{"compound": "Fe3Al3Sn2", "space_group": "P-1", "method": "PBEsol+DMFT at 600 K with a fixed double counting", "share of the density of states projected onto magnetic ions at the poorer gap edge in dynamical mean-field theory (0 if there is no gap or a wide band sets it) [%]": 0.00, "site-averaged persistent magnetic moment μ_Fe in DMFT [μ_B]": 0.75}
{"compound": "Ca3MgO4", "space_group": "R-3m", "method": "r2SCAN", "ΔHf [eV/atom]": -3.09}
{"compound": "CsLi2Sb", "space_group": "Pmmn", "method": "derived from AFQMC on cohesion (with the RPA's size correction)", "correlation component E_coh^corr of the cohesive energy [eV/atom]": 1.09}
{"compound": "NaSr2AlP3", "space_group": "C2/m", "method": "r2SCAN", "bulk modulus B0 [GPa]": 50}
{"compound": "ordered Ba0.5Sr0.5O", "space_group": "R-3m", "method": "HSE06", "calculated electronic band gap [eV]": 3.98}
{"compound": "Co2Al", "space_group": "P-3m1", "method": "r2SCAN", "bulk modulus B0 [GPa]": 176}
{"compound": "(103) NbAs surface", "space_group": "I41md", "method": "r2SCAN", "surface formation energy [J/m2]": 1.96}
{"compound": "ordered Ge0.3125Si0.6875", "space_group": "P1", "method": "r2SCAN", "ΔHf [eV/atom]": 0.01}
{"compound": "Ca4NiCo3Si8O24", "space_group": "P1", "system": "(010) surface", "method": "r2SCAN", "surface formation energy [J/m2]": 0.98}
{"compound": "Fe3Al2Ge4", "space_group": "Cmcm", "system": "u: 6.6, double counting: fixed, bands: pbesol, kelvin: 600", "method": "PBEsol+DMFT at 600 K with U = 6.6 eV and a fixed double counting, paramagnetic", "DMFT gap in the paramagnetic phase [eV]": 0.0, "ratio of the DMFT effective mass to the band mass": 1.36, "DMFT Sommerfeld coefficient per mole of formula units [mJ/(mol K²)]": 17.8, "largest screened local moment along one axis from paramagnetic DMFT [μ_B]": 0.24, "highest DMFT-calculated instantaneous local moment along the quantization axis [μ_B]": 1.706}
{"compound": "(20-1) KBi5S8 surface", "space_group": "C2/m", "method": "r2SCAN", "remark": "may be polar", "surface formation energy [J/m2]": 0.25}
{"compound": "YMn8Fe4", "space_group": "Cm", "method": "r2SCAN", "energy release (−ΔE) on reactive uptake of N2 [eV per molecule]": 6.84, "gravimetric N2 uptake in the first step [%]": 1.9}